DFT results

When AuSb2 (Pnnm) is calculated with PET-OMAD-S (machine-learned potential), the E_form is -0.05 eV/atom. In the lab, AuSb2 (Pa-3) shows a formation enthalpy of -19.46 kJ/mol (298 K).
We ran HSE06 on tetragonal NbZrN (P4/nmm) and found that its E_form is -0.85 eV/atom.